DFT results

Compound	Case	Functional	Result
intermediate in the aqueous cleavage of the Si-Si bond of SiH(GeH3)2-SiH3 (a cluster model of SiGe) by water	3 further explicit waters, in pure water, direct path with no adduct; at this point: with the bond broken and a new group on the center	ωB97M-V/SMD//B3LYP-D4	IAO partial charge of the central Si 0.73 e; q_IAO(leaving Si) -0.21 e; Wiberg bond index of the newly formed Si–O bond 0.73
fourth intermediate in the aqueous cleavage of the Si-Si bond of SiH2(OH)-Si(OH)3 (a cluster model of silicon) by HF2⁻	3 further explicit waters, etchant at 1 mol/L, associative path; at this point: with the bond broken and a new group on the center	ωB97M-V/SMD//B3LYP-D4	IAO partial charge of the central Si 1.44 e; q_IAO(leaving Si) 0.84 e
the second intermediate in the aqueous oxidation of the Si-Si bond of SiH2-SiH2 in the ring SiH2(SiH2)3 (a cluster model of amorphous silicon) by HO2⁻	3 further explicit waters, etchant at 1 mol/L, multistep oxidation; at this point: with the bond broken and nothing in its place	ωB97M-V/SMD//B3LYP-D4	IAO partial charge of the central Si -0.36 e; q_IAO(leaving Si) 0.81 e
third transition state in the aqueous cleavage of the Si-Ge bond of SiH(GeH3)2-GeH3 (a cluster model of SiGe) by water	3 further explicit waters, in pure water, associative path; at this point: 2 H transfers	ωB97M-V/SMD//B3LYP-D4	IAO partial charge of the central Si 0.75 e; q_IAO(leaving Ge) -0.10 e
intermediate in the aqueous cleavage of the Si-Si bond of SiH2(OH)-Si(SiH3)(GeH3)2 (a cluster model of SiGe) by water	3 further explicit waters, in pure water, direct path with no adduct; at this point: with the bond broken and a new group on the center	ωB97M-V/SMD//B3LYP-D4	IAO partial charge of the central Si 1.38 e; q_IAO(leaving Si) -0.40 e
second intermediate in the aqueous cleavage of the Si-Si bond of SiH2(SiH3)-SiH3 (a cluster model of silicon) by water (helped by ethylenediamine)	3 further explicit waters, etchant at 1 mol/L, associative path; at this point: with the bond broken and a new group on the center	ωB97M-V/SMD//B3LYP-D4	IAO partial charge of the central Si 0.86 e; q_IAO(leaving Si) -0.32 e; Wiberg bond index of the newly formed Si–O bond 0.76
second transition state in the aqueous cleavage of the Si-Si bond of SiH2(OH)-Si(SiH3)(GeH3)2 (a cluster model of SiGe) by water	3 further explicit waters, in pure water, direct path with no adduct; at this point: H transfer	ωB97M-V/SMD//B3LYP-D4	IAO partial charge of the central Si 1.39 e; q_IAO(leaving Si) -0.30 e
third intermediate in the aqueous cleavage of the Si-Ge bond of SiH2(GeH3)-GeH3 (a cluster model of SiGe) by HF2⁻ with NH4⁺	3 further explicit waters, etchant at 1 mol/L, its parts already together, associative path; at this point: with the bond broken and a new group on the center	ωB97M-V/SMD//B3LYP-D4	IAO partial charge of the central Si 0.98 e; q_IAO(leaving Ge) -0.32 e
the third transition state in the aqueous cleavage of the Si-Si bond of Si(SiH3)2(OH)-SiH3 (a cluster model of silicon) by two HF	3 further explicit waters, etchant at 1 mol/L, its parts already together, associative path; at this point: 2 H transfers	ωB97M-V/SMD//B3LYP-D4	IAO partial charge of the central Si 1.10 e; q_IAO(leaving Si) -0.10 e
the intermediate in the aqueous cleavage of the Si-Si bond of Si(SiH3)(CH3)(OH)-SiH3 (a cluster model of silicon with carbon) by water	3 further explicit waters, in pure water, direct path with no adduct; at this point: with the bond broken and a new group on the center	ωB97M-V/SMD//B3LYP-D4	IAO partial charge of the central Si 1.38 e; q_IAO(leaving Si) -0.22 e
the second transition state in the aqueous cleavage of the Si-Ge bond of SiH2(OH)-Ge(GeH3)3 (a cluster model of SiGe) by water	3 further explicit waters, in pure water, direct path with no adduct; at this point: H transfer	ωB97M-V/SMD//B3LYP-D4	IAO partial charge of the central Si 1.39 e; q_IAO(leaving Ge) -0.28 e
the second intermediate in the aqueous cleavage of the Si-As bond of Si(OH)3-AsH2 (a cluster model of arsenic-doped silicon) by HF	3 further explicit waters, etchant at 1 mol/L, associative path; at this point: with the bond broken and a new group on the center	ωB97M-V/SMD//B3LYP-D4	IAO partial charge of the central Si 2.00 e; q_IAO(leaving As) -0.62 e; Wiberg bond index of the newly formed Si–F bond 0.62
third intermediate in the aqueous cleavage of the Si-Ge bond of SiH(OH)2-GeH3 (a cluster model of SiGe) by water	3 further explicit waters, in pure water, associative path; at this point: with the bond broken and a new group on the center	ωB97M-V/SMD//B3LYP-D4	IAO partial charge of the central Si 1.69 e; q_IAO(leaving Ge) -0.34 e
second intermediate in the aqueous cleavage of the Si-Si bond of Si(OH)2F-SiH3 (a cluster model of silicon) by HF2⁻	3 further explicit waters, etchant at 1 mol/L, associative path; at this point: with the bond broken and a new group on the center	ωB97M-V/SMD//B3LYP-D4	IAO partial charge of the central Si 2.05 e; q_IAO(leaving Si) -0.23 e
the fourth transition state in the aqueous cleavage of the Si-N bond of SiH(NH2)2-NHSiH3 (a cluster model of hydrogen-rich nitride or polysilazane) by water	3 further explicit waters, in pure water, associative path; at this point: Si-N breaks	ωB97M-V/SMD//B3LYP-D4	IAO partial charge of the central Si 1.56 e; q_IAO(leaving N) -1.03 e
second intermediate in the aqueous cleavage of the Si-Sn bond of Si(OH)3-SnH3 (a cluster model of SiGeSn) by F⁻	3 further explicit waters, etchant at 1 mol/L, associative path; at this point: with the bond broken and a new group on the center	ωB97M-V/SMD//B3LYP-D4	IAO partial charge of the central Si 2.00 e; q_IAO(leaving Sn) -0.09 e; Wiberg bond index of the newly formed Si–F bond 0.61
second intermediate in the aqueous cleavage of the Si-Si bond of Si(SiH3)2F-SiH3 (a cluster model of silicon) by OH⁻	3 further explicit waters, etchant at 1 mol/L, associative path; at this point: with the bond broken and a new group on the center	ωB97M-V/SMD//B3LYP-D4	IAO partial charge of the central Si 1.10 e; q_IAO(leaving Si) -0.23 e; Wiberg bond index of the newly formed Si–O bond 0.81
the fourth transition state in the aqueous cleavage of the Si-Si bond of SiF3-Si(SiH3)3 (a cluster model of silicon) by OH⁻	3 further explicit waters, etchant at 1 mol/L, associative path; at this point: H transfer	ωB97M-V/SMD//B3LYP-D4	IAO partial charge of the central Si 2.05 e; q_IAO(leaving Si) -0.38 e
third transition state in the aqueous cleavage of the Si-Si bond of Si(OSiH3)(SiH3)(OH)-SiH3 (a cluster model of silicon with oxygen) by HF2⁻	3 further explicit waters, etchant at 1 mol/L, associative path; at this point: H transfer	ωB97M-V/SMD//B3LYP-D4	IAO partial charge of the central Si 1.58 e; q_IAO(leaving Si) -0.16 e
second intermediate in the aqueous cleavage of the Si-Si bond of SiH2(OH)-SiF3 (a cluster model of silicon) by HF	3 further explicit waters, etchant at 1 mol/L, associative path; at this point: with the bond broken and a new group on the center	ωB97M-V/SMD//B3LYP-D4	IAO partial charge of the central Si 1.46 e; q_IAO(leaving Si) 0.98 e; Wiberg bond index of the newly formed Si–F bond 0.61
second intermediate in the aqueous cleavage of the Si-Si bond of SiH(OH)2-SiH3 (a cluster model of silicon) by OH⁻	3 further explicit waters, etchant at 1 mol/L, associative path; at this point: with the bond broken and a new group on the center	ωB97M-V/SMD//B3LYP-D4	IAO partial charge of the central Si 1.66 e; q_IAO(leaving Si) -0.27 e
second intermediate in the aqueous cleavage of the Si-Si bond of SiF2-Si on an edge of a ten-atom cage cut from silicon and capped with H, as on a (100) face (a cluster model of silicon) by water	3 further explicit waters, in pure water, associative path; at this point: with the bond broken and a new group on the center	ωB97M-V/SMD//B3LYP-D4	IAO partial charge of the central Si 1.65 e; q_IAO(leaving Si) -0.37 e; Wiberg bond index of the newly formed Si–O bond 0.78
intermediate in the aqueous cleavage of the Si-Si bond of SiH3-SiH3 (a cluster model of silicon) by water (helped by H3PO4)	3 further explicit waters, etchant at 1 mol/L, direct path with no adduct; at this point: with the bond broken and a new group on the center	ωB97M-V/SMD//B3LYP-D4	IAO partial charge of the central Si 1.01 e; q_IAO(leaving Si) -0.18 e; Wiberg bond index of the newly formed Si–O bond 0.72
the second transition state in the aqueous cleavage of the Si-Si bond of Si(OH)F-Si on an edge of a ten-atom cage cut from silicon and capped with H, as on a (100) face (a cluster model of silicon) by water	3 further explicit waters, in pure water, direct path with no adduct; at this point: 2 H transfers	ωB97M-V/SMD//B3LYP-D4	IAO partial charge of the central Si 1.61 e; q_IAO(leaving Si) -0.23 e
third transition state in the aqueous cleavage of the Si-Si bond of SiH2(SiH3)-SiH3 (a cluster model of silicon) by water (helped by NH3)	3 further explicit waters, etchant at 1 mol/L, associative path; at this point: H transfer	ωB97M-V/SMD//B3LYP-D4	IAO partial charge of the central Si 0.83 e; q_IAO(leaving Si) -0.08 e
the third transition state in the aqueous cleavage of the Si-Si bond of SiH2(OH)-SiH2SiH3 (a cluster model of silicon) by HF2⁻	3 further explicit waters, etchant at 1 mol/L, associative path; at this point: 2 H transfers	ωB97M-V/SMD//B3LYP-D4	IAO partial charge of the central Si 1.45 e; q_IAO(leaving Si) -0.19 e
third transition state in the aqueous cleavage of the Si-Si bond of Si(SiH3)(PH2)(OH)-SiH3 (a cluster model of silicon with phosphorus) by OH⁻	3 further explicit waters, etchant at 1 mol/L, associative path; at this point: H transfer	ωB97M-V/SMD//B3LYP-D4	IAO partial charge of the central Si 1.20 e; q_IAO(leaving Si) -0.04 e
second transition state in the aqueous cleavage of the Si-Si bond of SiF2-Si on an edge of a ten-atom cage cut from silicon and capped with H, as on a (100) face (a cluster model of silicon) by HF	3 further explicit waters, etchant at 1 mol/L, associative path; at this point: Si-Si breaks and 2 H transfers	ωB97M-V/SMD//B3LYP-D4	IAO partial charge of the central Si 1.69 e; q_IAO(leaving Si) -0.40 e
fourth transition state in the aqueous cleavage of the Si-O bond of SiF3-OSi(CH3)3 (a cluster model of a silylated oxide or low-k film) by H3PO4	3 further explicit waters, etchant at 1 mol/L, associative path; at this point: Si-O breaks	ωB97M-V/SMD//B3LYP-D4	IAO partial charge of the central Si 2.04 e; q_IAO(leaving O) -0.83 e
the third transition state in the aqueous cleavage of the Si-Si bond of SiH2(SiH3)-SiH3 (a cluster model of silicon) by F⁻ with NH4⁺	3 further explicit waters, etchant at 1 mol/L, its parts already together, associative path; at this point: Si-O forms and 2 H transfers	ωB97M-V/SMD//B3LYP-D4	IAO partial charge of the central Si 0.89 e; q_IAO(leaving Si) 0.01 e; WBI(Si–O, forming) 0.14
fourth transition state in the aqueous cleavage of the Si-Si bond of SiH2F-SiH3 (a cluster model of silicon) by HF2⁻	3 further explicit waters, etchant at 1 mol/L, associative path; at this point: 2 H transfers	ωB97M-V/SMD//B3LYP-D4	IAO partial charge of the central Si 1.49 e; q_IAO(leaving Si) -0.20 e
the second intermediate in the aqueous cleavage of the Si-Si bond of SiH2-SiH2 in the ring SiH2(SiH2)3 (a cluster model of amorphous silicon) by HF2⁻	3 further explicit waters, etchant at 1 mol/L, associative path; at this point: with the bond broken and a new group on the center	ωB97M-V/SMD//B3LYP-D4	IAO partial charge of the central Si 0.89 e; q_IAO(leaving Si) -0.34 e; Wiberg bond index of the newly formed Si–F bond 0.59